Relaxed structures from a DFT study of Cu on Ge's site at the Lomer edge dislocation in Ge (Fd-3m)

They can include metastable forms and reference structures, such as a clean host or a free molecule. Learned potentials proposed many of the starting structures, and made any amorphous part.

The defect in the dipole's cell (CuGe559, net moment 0.8 μB), relaxed in r2SCAN:
560
Lattice="19.962 -20.1924 -2.0262 19.9653 20.1924 1.9898 0 0 16.0607" pbc="T T T"
Ge 20.048 -18.036 -0.017
Ge 18.167 -16.552 -0.019
Ge 22.153 -16.591 -0.021
Ge 20.495 -12.267 -0.02
Ge 24.504 -12.265 -0.024
Ge 16.594 -12.207 -0.016
Ge 12.658 -12.09 -0.013
Ge 14.663 -10.766 -0.016
Ge 18.567 -10.786 -0.019
Ge 22.503 -10.813 -0.023
Ge 26.572 -10.839 -0.026
Ge 8.646 -6.778 -0.008
Ge 12.642 -6.778 -0.013
Ge 16.525 -6.604 -0.017
Ge 20.409 -6.466 -0.023
Ge 24.443 -6.428 -0.025
Ge 28.567 -6.292 -0.027
Ge 32.664 -6.31 -0.029
Ge 10.644 -5.481 -0.01
Ge 6.78 -5.271 -0.007
Ge 14.509 -5.269 -0.014
Ge 18.361 -5.047 -0.02
Ge 22.353 -5.001 -0.023
Ge 34.82 -4.956 -0.03
Ge 26.414 -4.929 -0.026
Ge 30.627 -4.77 -0.027
Ge 9.4 -1.315 -0.01
Ge 11.893 -1.316 -0.011
Ge 5.639 -0.825 -0.003
Ge 15.652 -0.82 -0.016
Ge 1.608 -0.748 0
Ge 19.691 -0.73 -0.019
Ge 37.497 -0.693 -0.033
Ge 27.739 -0.572 -0.026
Ge 33.39 -0.555 -0.03
Ge 23.801 -0.502 -0.024
Ge 28.305 -1.956 1.943
Ge 25.069 2.087 1.863
Ge 26.768 3.805 1.948
Ge 19.683 -19.445 1.99
Ge 22.337 -15.156 1.986
Ge 18.357 -15.132 1.989
Ge 20.396 -13.697 1.987
Ge 24.426 -13.734 1.983
Ge 16.519 -13.58 1.991
Ge 10.64 -9.438 1.996
Ge 14.667 -9.424 1.992
Ge 18.571 -9.387 1.988
Ge 22.508 -9.356 1.983
Ge 26.575 -9.332 1.981
Ge 30.61 -9.33 1.979
Ge 8.627 -8.111 1.999
Ge 12.655 -8.111 1.994
Ge 16.593 -7.977 1.99
Ge 20.499 -7.902 1.983
Ge 24.508 -7.903 1.98
Ge 28.589 -7.816 1.978
Ge 10.646 -4.178 1.997
Ge 6.871 -3.909 2.001
Ge 14.421 -3.908 1.995
Ge 18.177 -3.628 1.985
Ge 22.188 -3.533 1.959
Ge 26.31 -3.458 1.979
Ge 34.954 -3.493 1.978
Ge 30.627 -3.246 1.992
Ge 8.873 -2.604 1.997
Ge 12.419 -2.604 1.997
Ge 5.193 -2.222 2.004
Ge 16.097 -2.217 1.992
Ge 20.056 -2.135 1.986
Ge 37.15 -2.112 1.974
Ge 24.129 -2.03 1.951
Ge 32.983 -1.975 1.977
Ge 8.276 1.97 2.001
Ge 13.011 1.971 1.994
Ge 4.107 2.111 2.006
Ge 17.179 2.116 1.991
Ge 21.197 2.185 1.987
Ge 36.058 2.219 1.975
Ge 28.822 2.575 1.954
Ge 32.373 2.6 1.977
Ge 10.642 3.241 1.998
Ge 6.304 3.496 2.001
Ge 14.981 3.496 1.995
Ge 19.089 3.61 1.994
Ge 23.108 3.637 2.007
Ge 34.376 3.903 1.977
Ge 30.586 4.161 1.975
Ge 8.621 7.832 1.999
Ge 12.669 7.829 1.997
Ge 16.748 7.921 1.994
Ge 20.756 7.917 1.987
Ge 24.659 7.968 1.98
Ge 28.584 8.087 1.98
Ge 10.646 9.34 1.998
Ge 14.682 9.346 1.996
Ge 18.75 9.37 1.992
Ge 22.688 9.391 1.987
Ge 26.583 9.415 1.983
Ge 30.601 9.414 1.979
Ge 24.735 13.579 1.985
Ge 16.828 13.74 1.995
Ge 20.859 13.698 1.991
Ge 22.897 15.132 1.989
Ge 18.919 15.158 1.992
Ge 20.048 -18.036 3.998
Ge 18.168 -16.55 3.997
Ge 22.153 -16.591 3.994
Ge 20.495 -12.266 3.994
Ge 24.504 -12.265 3.99
Ge 16.593 -12.207 3.998
Ge 12.658 -12.092 4.001
Ge 14.663 -10.766 3.998
Ge 18.566 -10.786 3.994
Ge 22.503 -10.812 3.99
Ge 26.571 -10.839 3.988
Ge 8.647 -6.78 4.007
Ge 12.64 -6.782 4.004
Ge 16.525 -6.605 3.997
Ge 20.413 -6.46 3.979
Ge 24.438 -6.433 3.986
Ge 28.566 -6.297 3.987
Ge 32.667 -6.314 3.991
Ge 10.644 -5.481 4.004
Ge 6.78 -5.271 4.008
Ge 14.508 -5.271 4.003
Ge 18.361 -5.046 3.993
Ge 22.36 -4.993 3.975
Ge 34.819 -4.956 3.985
Ge 26.41 -4.938 3.981
Ge 30.628 -4.781 3.988
Ge 9.398 -1.315 4.005
Ge 11.891 -1.315 4.005
Ge 5.638 -0.824 4.012
Ge 15.65 -0.821 3.999
Ge 1.606 -0.747 4.015
Ge 19.691 -0.734 3.996
Ge 23.748 -0.678 3.996
Ge 37.493 -0.692 3.982
Ge 27.826 -0.562 3.963
Ge 33.386 -0.553 3.983
Ge 7.866 0.553 4.009
Ge 13.421 0.554 4.001
Ge 3.761 0.692 4.013
Ge 17.527 0.696 3.997
Ge 21.579 0.758 3.984
Ge 35.613 0.822 3.982
Ge 25.611 0.863 3.968
Ge 29.354 1.311 3.979
Ge 31.848 1.312 3.985
Ge 10.643 4.778 4.006
Ge 6.437 4.96 4.009
Ge 14.85 4.958 4.003
Ge 18.908 5.041 3.999
Ge 22.877 5.063 3.997
Ge 26.72 5.213 3.96
Ge 34.473 5.268 3.984
Ge 30.603 5.468 3.981
Ge 8.593 6.312 4.007
Ge 12.694 6.31 4.004
Ge 16.82 6.457 4.003
Ge 20.848 6.499 4.002
Ge 24.731 6.593 3.987
Ge 28.586 6.738 3.975
Ge 32.601 6.769 3.982
Ge 14.684 10.848 4.004
Ge 18.75 10.822 4
Ge 22.689 10.789 3.993
Ge 26.588 10.759 3.99
Ge 24.662 12.207 3.993
Ge 16.751 12.274 4.002
Ge 20.762 12.27 3.998
Ge 12.676 12.366 4.005
Ge 23.086 16.55 3.998
Ge 19.104 16.593 4.001
Ge 21.207 18.036 3.997
Ge 19.683 -19.444 6.005
Ge 22.337 -15.155 6.002
Ge 18.358 -15.131 6.005
Ge 20.396 -13.695 6.002
Ge 24.426 -13.733 5.998
Ge 16.521 -13.577 6.007
Ge 10.634 -9.449 6.015
Ge 14.665 -9.426 6.007
Ge 18.572 -9.384 5.998
Ge 22.506 -9.357 5.997
Ge 26.574 -9.334 5.996
Ge 30.609 -9.331 5.995
Ge 8.628 -8.112 6.014
Ge 12.651 -8.118 6.01
Ge 16.592 -7.976 6.005
Ge 20.502 -7.898 5.992
Ge 24.506 -7.905 5.995
Ge 28.587 -7.818 5.994
Ge 10.644 -4.179 6.012
Ge 6.87 -3.909 6.016
Ge 14.421 -3.908 6.01
Ge 18.175 -3.632 6.002
Ge 22.162 -3.587 5.998
Ge 26.279 -3.485 5.995
Ge 34.948 -3.492 5.993
Ge 30.61 -3.24 5.992
Ge 8.871 -2.603 6.012
Ge 12.418 -2.605 6.012
Ge 5.192 -2.222 6.019
Ge 16.096 -2.219 6.006
Ge 20.054 -2.146 6.002
Ge 24.079 -2.102 6
Ge 37.146 -2.11 5.989
Ge 28.245 -1.956 5.986
Ge 32.976 -1.969 5.991
Ge 8.275 1.97 6.016
Ge 13.013 1.97 6.009
Ge 4.107 2.112 6.021
Ge 17.184 2.113 6.005
Ge 21.205 2.156 5.997
Ge 25.149 2.214 6.002
Ge 36.06 2.22 5.99
Ge 28.832 2.598 5.989
Ge 32.379 2.6 5.993
Ge 10.643 3.241 6.013
Ge 6.304 3.496 6.016
Ge 14.984 3.495 6.01
Ge 19.099 3.602 6.004
Ge 23.082 3.644 6.003
Ge 26.825 3.898 5.998
Ge 34.38 3.907 5.992
Ge 30.603 4.173 5.993
Ge 8.621 7.832 6.014
Ge 12.669 7.829 6.012
Ge 16.748 7.921 6.01
Ge 20.753 7.923 6.006
Ge 24.662 7.97 5.996
Ge 28.582 8.081 5.988
Ge 10.646 9.34 6.013
Ge 14.682 9.346 6.012
Ge 18.747 9.375 6.01
Ge 22.689 9.392 6.001
Ge 26.587 9.416 5.997
Ge 30.599 9.41 5.989
Ge 24.735 13.578 6.001
Ge 16.828 13.741 6.01
Ge 20.86 13.698 6.007
Ge 22.898 15.131 6.004
Ge 18.919 15.158 6.008
Ge 20.049 -18.036 8.014
Ge 18.168 -16.55 8.012
Ge 22.153 -16.591 8.009
Ge 20.495 -12.265 8.01
Ge 24.503 -12.264 8.006
Ge 16.597 -12.202 8.014
Ge 12.659 -12.092 8.021
Ge 14.663 -10.765 8.017
Ge 18.571 -10.777 8.011
Ge 22.503 -10.81 8.007
Ge 26.57 -10.839 8.005
Ge 8.646 -6.78 8.023
Ge 12.639 -6.781 8.017
Ge 16.524 -6.606 8.014
Ge 20.401 -6.48 8.007
Ge 24.434 -6.441 8.005
Ge 28.563 -6.301 8.003
Ge 32.661 -6.307 8.002
Ge 10.642 -5.481 8.019
Ge 6.78 -5.272 8.023
Ge 14.506 -5.272 8.016
Ge 18.359 -5.05 8.011
Ge 22.343 -5.024 8.007
Ge 34.817 -4.954 8
Ge 26.406 -4.946 8.005
Ge 30.613 -4.77 8.002
Ge 9.398 -1.315 8.02
Ge 11.891 -1.315 8.019
Ge 5.638 -0.825 8.027
Ge 15.652 -0.821 8.013
Ge 1.606 -0.747 8.03
Ge 19.69 -0.742 8.011
Ge 23.734 -0.686 8.006
Ge 37.493 -0.691 7.997
Ge 27.835 -0.556 8.005
Ge 33.385 -0.553 8
Ge 7.865 0.553 8.024
Ge 13.422 0.554 8.016
Ge 3.761 0.692 8.028
Ge 17.529 0.695 8.013
Ge 21.574 0.754 8.009
Ge 25.61 0.828 8.009
Ge 35.614 0.824 7.997
Ge 29.36 1.318 8.002
Ge 31.853 1.316 8.004
Ge 10.644 4.777 8.021
Ge 6.437 4.96 8.024
Ge 14.852 4.957 8.017
Ge 18.915 5.033 8.012
Ge 22.887 5.058 8.01
Ge 26.742 5.262 8.007
Ge 34.476 5.269 8.001
Ge 30.61 5.473 8.003
Ge 8.593 6.312 8.022
Ge 12.695 6.309 8.019
Ge 16.825 6.452 8.016
Ge 20.853 6.495 8.013
Ge 24.731 6.603 8.008
Ge 28.608 6.766 8.007
Ge 32.606 6.773 8
Ge 14.684 10.847 8.021
Ge 18.749 10.826 8.016
Ge 22.692 10.786 8.01
Ge 26.59 10.757 8.007
Ge 24.663 12.205 8.008
Ge 16.75 12.276 8.017
Ge 20.763 12.269 8.013
Ge 12.676 12.364 8.022
Ge 23.085 16.55 8.013
Ge 19.101 16.593 8.016
Ge 21.205 18.036 8.012
Ge 19.683 -19.445 10.02
Ge 22.337 -15.155 10.017
Ge 18.357 -15.132 10.021
Ge 20.395 -13.695 10.018
Ge 24.426 -13.733 10.014
Ge 16.521 -13.576 10.021
Ge 10.641 -9.437 10.033
Ge 14.667 -9.424 10.025
Ge 18.572 -9.384 10.024
Ge 22.507 -9.357 10.016
Ge 26.574 -9.334 10.013
Ge 30.61 -9.331 10.009
Ge 8.627 -8.111 10.031
Ge 12.656 -8.11 10.027
Ge 16.593 -7.975 10.023
Ge 20.502 -7.898 10.024
Ge 24.507 -7.905 10.017
Ge 28.587 -7.818 10.013
Ge 10.645 -4.179 10.027
Ge 6.871 -3.909 10.03
Ge 14.421 -3.908 10.024
Ge 18.176 -3.632 10.018
Ge 22.163 -3.587 10.015
Ge 26.279 -3.485 10.013
Ge 34.948 -3.492 10.009
Ge 30.61 -3.24 10.013
Ge 8.872 -2.604 10.027
Ge 12.418 -2.605 10.027
Ge 5.192 -2.222 10.034
Ge 16.097 -2.219 10.021
Ge 20.054 -2.146 10.021
Ge 24.079 -2.102 10.013
Ge 37.146 -2.11 10.004
Ge 28.246 -1.956 10.025
Ge 32.976 -1.968 10.009
Ge 8.275 1.97 10.032
Ge 13.013 1.97 10.024
Ge 4.107 2.111 10.036
Ge 17.184 2.113 10.021
Ge 21.206 2.156 10.019
Ge 25.15 2.214 10.013
Ge 36.06 2.221 10.006
Ge 28.833 2.598 10.015
Ge 32.379 2.6 10.015
Ge 10.643 3.241 10.028
Ge 6.304 3.496 10.031
Ge 14.984 3.495 10.025
Ge 19.1 3.602 10.022
Ge 23.084 3.644 10.019
Ge 26.827 3.899 10.018
Ge 34.38 3.907 10.008
Ge 30.604 4.173 10.012
Ge 8.62 7.832 10.029
Ge 12.669 7.829 10.027
Ge 16.749 7.92 10.022
Ge 20.754 7.923 10.018
Ge 24.663 7.97 10.021
Ge 28.583 8.08 10.027
Ge 10.645 9.339 10.028
Ge 14.684 9.342 10.025
Ge 18.748 9.374 10.021
Ge 22.69 9.392 10.02
Ge 26.587 9.417 10.017
Ge 30.6 9.411 10.019
Ge 24.735 13.577 10.016
Ge 16.826 13.741 10.026
Ge 20.859 13.698 10.022
Ge 22.897 15.131 10.019
Ge 18.918 15.158 10.022
Ge 20.048 -18.036 12.029
Ge 18.166 -16.551 12.027
Ge 22.152 -16.591 12.024
Ge 20.495 -12.266 12.026
Ge 24.504 -12.265 12.022
Ge 16.594 -12.207 12.031
Ge 12.658 -12.09 12.036
Ge 14.663 -10.766 12.031
Ge 18.567 -10.785 12.029
Ge 22.503 -10.812 12.024
Ge 26.571 -10.839 12.021
Ge 8.647 -6.779 12.039
Ge 12.643 -6.777 12.034
Ge 16.527 -6.604 12.031
Ge 20.414 -6.461 12.035
Ge 24.439 -6.433 12.025
Ge 28.566 -6.297 12.019
Ge 32.667 -6.315 12.011
Ge 10.644 -5.48 12.035
Ge 6.78 -5.271 12.038
Ge 14.51 -5.268 12.033
Ge 18.362 -5.046 12.028
Ge 22.36 -4.994 12.04
Ge 34.82 -4.956 12.015
Ge 26.41 -4.938 12.028
Ge 30.628 -4.782 12.017
Ge 9.399 -1.315 12.035
Ge 11.892 -1.315 12.034
Ge 5.639 -0.825 12.042
Ge 15.651 -0.821 12.028
Ge 1.607 -0.748 12.045
Ge 19.692 -0.733 12.026
Ge 23.749 -0.676 12.015
Ge 37.494 -0.692 12.013
Ge 27.827 -0.561 12.048
Ge 33.387 -0.552 12.018
Ge 7.865 0.553 12.039
Ge 13.422 0.554 12.032
Ge 3.761 0.692 12.043
Ge 17.528 0.697 12.029
Ge 21.58 0.759 12.035
Ge 35.614 0.822 12.012
Ge 25.612 0.865 12.05
Ge 29.356 1.311 12.025
Ge 31.849 1.313 12.022
Ge 10.643 4.778 12.035
Ge 6.436 4.96 12.039
Ge 14.85 4.958 12.032
Ge 18.908 5.04 12.026
Ge 22.879 5.062 12.022
Ge 34.475 5.269 12.016
Ge 30.604 5.466 12.026
Ge 8.592 6.312 12.037
Ge 12.693 6.309 12.034
Ge 16.821 6.456 12.03
Ge 20.849 6.498 12.024
Ge 24.734 6.593 12.03
Ge 28.589 6.738 12.039
Ge 32.602 6.769 12.019
Ge 14.685 10.845 12.031
Ge 18.751 10.822 12.031
Ge 22.69 10.788 12.027
Ge 26.589 10.758 12.026
Ge 24.662 12.206 12.024
Ge 16.752 12.273 12.032
Ge 20.762 12.27 12.028
Ge 12.677 12.363 12.032
Ge 23.085 16.549 12.028
Ge 19.101 16.592 12.031
Ge 21.205 18.036 12.027
Ge 26.723 5.212 12.055
Ge 19.684 -19.445 14.036
Ge 22.337 -15.156 14.032
Ge 18.358 -15.133 14.036
Ge 20.396 -13.697 14.033
Ge 24.426 -13.734 14.029
Ge 16.519 -13.581 14.037
Ge 10.64 -9.437 14.045
Ge 14.667 -9.424 14.039
Ge 18.571 -9.387 14.036
Ge 22.508 -9.356 14.031
Ge 26.575 -9.332 14.028
Ge 30.61 -9.33 14.025
Ge 8.627 -8.111 14.046
Ge 12.655 -8.111 14.041
Ge 16.593 -7.976 14.037
Ge 20.5 -7.902 14.034
Ge 24.508 -7.903 14.032
Ge 28.589 -7.816 14.028
Ge 10.646 -4.178 14.043
Ge 6.872 -3.908 14.046
Ge 14.424 -3.906 14.04
Ge 18.179 -3.628 14.035
Ge 26.311 -3.458 14.028
Ge 34.955 -3.493 14.023
Ge 30.628 -3.247 14.013
Ge 8.873 -2.603 14.042
Ge 12.419 -2.604 14.042
Ge 5.193 -2.222 14.05
Ge 16.099 -2.216 14.037
Ge 20.058 -2.135 14.037
Ge 37.15 -2.112 14.019
Ge 32.984 -1.975 14.023
Ge 8.275 1.97 14.047
Ge 13.011 1.971 14.039
Ge 17.178 2.116 14.036
Ge 21.197 2.187 14.031
Ge 36.058 2.219 14.022
Ge 32.375 2.6 14.032
Ge 10.641 3.241 14.043
Ge 6.303 3.496 14.046
Ge 14.98 3.496 14.039
Ge 19.089 3.61 14.032
Ge 23.111 3.637 14.015
Ge 34.378 3.905 14.021
Ge 30.589 4.162 14.032
Ge 8.621 7.832 14.045
Ge 12.669 7.829 14.042
Ge 16.748 7.92 14.039
Ge 20.756 7.916 14.037
Ge 24.659 7.967 14.036
Ge 28.585 8.087 14.034
Ge 10.646 9.339 14.044
Ge 14.682 9.345 14.04
Ge 18.75 9.369 14.039
Ge 22.689 9.391 14.033
Ge 26.583 9.415 14.032
Ge 30.601 9.415 14.028
Ge 24.735 13.578 14.031
Ge 16.829 13.74 14.04
Ge 20.859 13.698 14.037
Ge 22.897 15.132 14.034
Ge 18.919 15.158 14.038
Ge 22.189 -3.534 14.053
Ge 24.129 -2.031 14.062
Ge 28.307 -1.956 14.067
Ge 4.107 2.111 14.051
Ge 28.825 2.575 14.05
Ge 26.774 3.807 14.068
Ge 25.074 2.087 14.153
Ge 13.422 0.555 16.046
Ge 17.528 0.701 16.044
Ge 21.57 0.786 16.04
Cu 25.758 0.796 16.038
Ge 35.616 0.819 16.028
Ge 29.354 1.241 16.033
Ge 31.849 1.303 16.035
Ge 14.85 4.959 16.047
Ge 18.909 5.039 16.043
Ge 22.885 5.036 16.04
Ge 26.727 5.226 16.038
Ge 34.474 5.265 16.031
Ge 30.606 5.47 16.034
Ge 12.694 6.31 16.049
Ge 16.822 6.455 16.047
Ge 20.859 6.486 16.043
Ge 24.725 6.587 16.039
Ge 28.593 6.746 16.037
Ge 32.603 6.769 16.031
Ge 14.684 10.848 16.048
Ge 18.75 10.822 16.046
Ge 22.69 10.787 16.04
Ge 26.588 10.759 16.038
Ge 24.661 12.206 16.039
Ge 16.751 12.274 16.047
Ge 20.762 12.27 16.044
Ge 23.086 16.55 16.043
Ge 19.104 16.592 16.047
Ge 21.207 18.036 16.042
Ge 7.866 0.553 16.054
Ge 3.762 0.692 16.058
Ge 10.643 4.778 16.05
Ge 6.437 4.96 16.054
Ge 8.593 6.312 16.052
Ge 12.676 12.366 16.05
